Formula & Symmetry & Case & Method & Remark & Result \\
\hline
ordered Hf0.5Zr0.5O2 & No. 7 & Sb atom occupying a Hf lattice site, total magnetization (μB): 1 for q = -2, 0 for q = -3, metastable minimum for q = -2 & r²SCAN & one charge is never the lowest (negative U); the same atoms are lower as another defect; the host also self-traps holes; such barriers missed their lab check, and real ones can be far lower & Marcus barrier for hole capture in charge state -3 1.75 eV \\
β-Ga2O3 & - & O interstitial, total magnetization (μB): 0 for q = 0, 1 for q = -1, metastable minimum for q = 0 & HISS & a lower electronic state was found; one charge is never the lowest (negative U); one vibration describes it poorly; the host also self-traps holes; from an extrapolated curve; such barriers missed their lab check, and real ones can be far lower & Marcus barrier for hole capture in charge state -1 0.00 eV \\
rutile (TiO2) & - & Ir atom occupying a Ti lattice site, M_tot = 3 μ_B at q = +2, M_tot = 2 μ_B at q = +1 & r²SCAN & depends on the cell's size; such barriers missed their lab check, and real ones can be far lower & activation barrier for capture of an electron at charge +2, Marcus model 0.31 eV \\
alpha-Al2O3 & No. 167 & Re atom occupying an Al lattice site, M_tot = 3 μ_B at q = +1, M_tot = 2 μ_B at q = 0 & r²SCAN & such barriers missed their lab check, and real ones can be far lower & activation barrier for capture of an electron at charge +1, Marcus model 0.97 eV; classical hole-capture energy barrier from the crossing of the configuration-coordinate curves, initial charge 0 2.17 eV; Marcus barrier for hole capture in charge state 0 2.14 eV \\
alpha-quartz SiO2 & No. 154 & C atom occupying an O lattice site neighboring the Li interstitial, total magnetization (μB): 1 for q = +2, 2 for q = +1, metastable minimum for q = +1 & DD-r2SCAN & one charge is never the lowest (negative U); the pair isn't bound at some charges; other motions may carry the capture; one vibration describes it poorly; the carrier changes its orbital on the way; such barriers missed their lab check, and real ones can be far lower & Marcus barrier for hole capture in charge state +1 0.46 eV \\
cassiterite (SnO2) & - & N atom occupying an O lattice site, M_tot = 0 μ_B at q = +5, M_tot = 1 μ_B at q = +4 & HISS & it has rearranged away from the named sites; the same atoms are lower as another defect; an unsure charge correction; such barriers missed their lab check, and real ones can be far lower & activation barrier for capture of an electron at charge +5, Marcus model 0.33 eV; classical hole-capture energy barrier from the crossing of the configuration-coordinate curves, initial charge +4 0.14 eV; Marcus barrier for hole capture in charge state +4 0.13 eV \\
monoclinic InGaZnO4 & No. 10 & Mg atom occupying a Zn lattice site neighboring a N atom occupying an O lattice site, cation-ordered model, O sublattice site surrounded by 2 Ga + 2 Zn at 1.99 Å on average, spin moment 2 μB at charge +3 and 1 μB at charge +2, higher-energy local minimum at charge +3 & HSE06 & one charge is never the lowest (negative U); the pair isn't bound at some charges; such barriers missed their lab check, and real ones can be far lower & activation barrier for capture of an electron at charge +3, Marcus model 0.11 eV; classical hole-capture energy barrier from the crossing of the configuration-coordinate curves, initial charge +2 0.07 eV; Marcus barrier for hole capture in charge state +2 0.07 eV \\
wurtzite AlN & P63mc & Li on Al's site, net spin 2 μB at charge 0 and 1 μB at charge -1 & HSE06 & the carrier changes its orbital on the way; such barriers missed their lab check, and real ones can be far lower & Marcus barrier for hole capture in charge state -1 0.06 eV \\
zinc blende GaAs & No. 216 & Sn atom occupying an As lattice site, M_tot = 1 μ_B at q = 0, M_tot = 0 μ_B at q = -1 & r²SCAN & depends on the cell's size; such barriers missed their lab check, and real ones can be far lower & activation barrier for capture of an electron at charge 0, Marcus model 2.02 eV; Marcus barrier for hole capture in charge state -1 0.02 eV \\
zinc-blende AlAs & F-43m & Al on As's site, net spin 0 μB at charge +4 and 1 μB at charge +3 & r²SCAN & one charge is never the lowest (negative U); one charge would lose its carrier to a band; such barriers missed their lab check, and real ones can be far lower & activation barrier for capture of an electron at charge +4, Marcus model 1.19 eV; classical hole-capture energy barrier from the crossing of the configuration-coordinate curves, initial charge +3 0.14 eV; Marcus barrier for hole capture in charge state +3 0.13 eV \\
diamond cubic Si & - & Ge on a lattice site neighboring Se on a lattice site, M_tot = 1 μ_B at q = +1, M_tot = 0 μ_B at q = 0 & HSE06 & such barriers missed their lab check, and real ones can be far lower & activation barrier for capture of an electron at charge +1, Marcus model 0.54 eV \\
A-La2O3 & - & N atom occupying an O lattice site, M_tot = 1 μ_B at q = +2, M_tot = 0 μ_B at q = +1 & r²SCAN & one charge is never the lowest (negative U); the host also self-traps holes; such barriers missed their lab check, and real ones can be far lower & Marcus barrier for hole capture in charge state +1 0.00 eV \\
beta-Si3N4 & - & P atom occupying a Si lattice site neighboring a N-site vacancy, at the N site with 3 Si neighbors (average distance 1.74 Å), spin moment 1 μB in the -1 charge state and 0 μB in the -2 charge state & HSE06 & one charge is never the lowest (negative U); other motions may carry the capture; the carrier changes its orbital on the way; such barriers missed their lab check, and real ones can be far lower & Marcus barrier for hole capture in charge state -2 1.53 eV \\
wurtzite GaN & No. 186 & O atom occupying a N lattice site neighboring a Ga-site vacancy, M_tot = 1 μ_B at q = -1, M_tot = 0 μ_B at q = -2 & r²SCAN & other motions may carry the capture; the carrier moves to other atoms on the way, and a lower barrier may exist; such barriers missed their lab check, and real ones can be far lower & Marcus barrier for hole capture in charge state -2 0.53 eV \\
bixbyite Y2O3 & - & Sb atom occupying an Y lattice site, 6-fold O-coordinated Y site, mean distance 2.28 Å, total magnetic moment 0 μB for q = 0 and 1 μB for q = -1, metastable configuration for q = 0 & r²SCAN & one charge is never the lowest (negative U); one vibration describes it poorly; the host also self-traps holes; from an extrapolated curve; such barriers missed their lab check, and real ones can be far lower & Marcus barrier for hole capture in charge state -1 0.50 eV \\
monoclinic ZrO2 & No. 14 & N atom occupying an O lattice site, at the O site with 3 Zr neighbors (average distance 2.09 Å), spin moment 0 μB in the +1 charge state and 1 μB in the 0 charge state & HSE06 & one charge is never the lowest (negative U); a lower electronic state was found; one vibration describes it poorly; the host also self-traps holes; from an extrapolated curve; such barriers missed their lab check, and real ones can be far lower & Marcus barrier for hole capture in charge state 0 0.09 eV \\